Computed values

bare Ru(0001), band of the C-H stretch of CH bonded to two C and Ru (4 modes per cell) at the reacting site before the step C5H5* + H* → CpH (earlier: CpH dissociates at a bond to H), 1.0 nm² cell; r²SCAN+rVV10; avg. bond length (stretching bonds) 1.084 angstrom; bond-parallel Cartesian force constant k<sub>∥</sub> between the two bonded atoms 32.8 eV/Å²
InGaZnO<sub>4</sub> (amorphous, surface OH: 6.9 nm⁻²), band of the O-H stretch of hydrogen-bonded OH bonded to Ga and In (the higher in wavenumber of 2 such; one mode per cell) at the reacting site after the step O-H* + MoO2Cl2 → O-MoO2Cl* + HCl, A<sub>cell</sub> = 1.2 nm²; rev-vdW-DF2 (remark: one small patch, and a learned potential made the glass; the product may have lower forms); avg. bond length (stretching bonds) 0.994 angstrom
Q³ α-cristobalite SiO<sub>2</sub>(101) surface (4.9 SiOH nm⁻²), band of the O-H stretch of OH bonded to Hf (one mode per cell) at the reacting site after the step Hf-O-H* + AlMe3 → Hf-O-AlMe2* + CH4 (earlier: HfCl4 binds at O-H and loses Cl as HCl, then H2O replaces the grafted group's Cl with OH, releasing HCl (three times)), A<sub>cell</sub> = 1.6 nm²; rev-vdW-DF2 (remark: the product may have lower forms); avg. bond length (stretching bonds) 0.968 angstrom
dimerized Si(100) slab (2×1 reconstruction, one terminal H per dimer atom), band of the antisymmetric C-H stretch of CH3 bonded to C (12 modes per cell) at the reacting site after the step Si-H* + Hf(NEt2)4 → Si-Hf(NEt2)3* + HNEt2, A<sub>cell</sub> = 1.2 nm²; r²SCAN+rVV10 (remark: the product may have lower forms); avg. bond length (stretching bonds) 1.093 angstrom; bond-parallel Cartesian force constant k<sub>∥</sub> between the two bonded atoms 29.8 eV/Å²
bare Ir(111), band of the Mo-Cl stretch of Cl bonded to Mo (one mode per cell) at the reacting site after the step MoOCl4 → MoOCl3* + Cl*, 1.0 nm² cell; r²SCAN+rVV10 (remark: the product may have lower forms); avg. bond length (stretching bonds) 2.287 angstrom; bond-parallel Cartesian force constant k<sub>∥</sub> between the two bonded atoms 12.3 eV/Å²; contribution of the assigned motion to the band 78 %
bare Al(111), band of the Mo-C stretch of C bonded to Mo and O (one mode per cell) at the reacting site after the step Mo(CO)6 → Mo(CO)5* + CO*, 1.1 nm² cell; rev-vdW-DF2 (remark: the product may have lower forms); avg. bond length (stretching bonds) 2.033 angstrom
(0001) face of beta-Si<sub>3</sub>N<sub>4</sub> carrying 6.0 NH<sub>2</sub> sites and 6.0 NH sites per nm², band of the symmetric N-H stretch of weakly hydrogen-bonded NH2 bonded to Si (5 modes per cell) at the reacting site before the step Ru(dmbd)(CO)3 → Ru(dmbd)(CO)2* + CO (dmbd = 2,3-dimethylbutadiene), A<sub>cell</sub> = 1.5 nm²; rev-vdW-DF2; avg. bond length (stretching bonds) 1.021 angstrom
pristine Mo(110), band of the antisymmetric C-H stretch of CH3 bonded to Al (2 modes per cell) at the reacting site after the step AlMe2(OiPr) → AlMe(OiPr)* + Me*, A<sub>cell</sub> = 1.1 nm²; r²SCAN+rVV10 (remark: the product may have lower forms); avg. bond length (stretching bonds) 1.095 angstrom; bond-parallel Cartesian force constant k<sub>∥</sub> between the two bonded atoms 29.9 eV/Å²
hydroxylated (-111) face of monoclinic-phase HfO<sub>2</sub> with singly coordinated OH at 2.3 nm⁻² and bridging OH at 2.3 nm⁻², band of the Hf-O stretch of OH bonded to Hf (mixed with the torsion of OH bonded to Hf; one mode per cell) at the reacting site before the step O-H* + InMe3 → O-InMe2* + CH4, A<sub>cell</sub> = 1.3 nm²; r²SCAN+rVV10; avg. bond length (stretching bonds) 2.037 angstrom; bond-parallel Cartesian force constant k<sub>∥</sub> between the two bonded atoms 12.6 eV/Å²; contribution of the assigned motion to the band 75 %
bare hexagonal La<sub>2</sub>O<sub>3</sub>(0001), band of the antisymmetric La-O stretch of O bonded to three La and Mo (mixed with the La-O stretch of O bonded to La and Mo; 2 modes per cell) at the reacting site after the step MoO2Cl2 → MoO2Cl* + Cl*, A<sub>cell</sub> = 1.2 nm²; GGA-PBEsol (remark: the product may have lower forms); avg. bond length (stretching bonds) 2.363 angstrom
bare Cu(111), band of the antisymmetric Mo-C stretch of C bonded to Mo and O (3 modes per cell) at the reacting site after the step Mo(CO)6 → Mo(CO)5* + CO*, 0.9 nm² cell; GGA-PBEsol (remark: the product may have lower forms); avg. bond length (stretching bonds) 2.049 angstrom
pristine Pt(111), band of the Mo-O stretch of O bonded to Mo (one mode per cell) at the reacting site after the step MoO2Cl2 → MoOCl2* + O*, A<sub>cell</sub> = 1.1 nm²; r²SCAN+rVV10 (remark: the product may have lower forms); avg. bond length (stretching bonds) 1.665 angstrom; bond-parallel Cartesian force constant k<sub>∥</sub> between the two bonded atoms 50.2 eV/Å²
bare W(110), band of the Mo-O stretch of O bonded to Mo and W (mixed with the W-O stretch of O bonded to Mo and W; one mode per cell) at the reacting site before the step MoO2Cl* → MoO2* + Cl* (earlier: MoO2Cl2 dissociates at its bond to Cl), 1.1 nm² cell; r²SCAN+rVV10 (remark: other bonds also changed, which the equation doesn't show); avg. bond length (stretching bonds) 1.877 angstrom; bond-parallel Cartesian force constant k<sub>∥</sub> between the two bonded atoms 14.8 eV/Å²; contribution of the assigned motion to the band 62 %
adsorbate-free AlN(10-10), band of the antisymmetric N-C stretch of CH3 bonded to N (mixed with the rock of CH3 bonded to N; the 2nd highest in wavenumber of 3 such; one mode per cell) at the reacting site after the step Hf(NMe2)4 → Hf(NMe2)3* + NMe2*, A<sub>cell</sub> = 0.9 nm²; HSE06-D3(BJ) (remark: the product may have lower forms); avg. bond length (stretching bonds) 1.458 angstrom
p(2×2) buckled-dimer reconstruction of clean Ge(100), band of the Hf-N stretch of N bonded to two C, Ge and Hf (mixed with the skeletal bend at N bonded to two C, Ge and Hf; skeletal bend at Ge bonded to three Ge and N; one mode per cell) at the reacting site after the step Hf(NMe2)4 → Hf(NMe2)3* + NMe2*, A<sub>cell</sub> = 1.3 nm²; GGA-PBEsol (remark: another conformer than in r2SCAN+rVV10; the product may have lower forms); avg. bond length (stretching bonds) 2.208 angstrom
TiN(111) capped by a complete O layer occupying the sites the next N layer would take, one O in three bearing H, band of the O-H stretch of OH bonded to three Ti (3 modes per cell) at the reacting site before the step O-H* + MoO2Cl2 → O-MoO2Cl* + HCl, A<sub>cell</sub> = 0.9 nm²; r²SCAN+rVV10 (remark: an idealized termination); avg. bond length (stretching bonds) 0.963 angstrom; bond-parallel Cartesian force constant k<sub>∥</sub> between the two bonded atoms 49.0 eV/Å²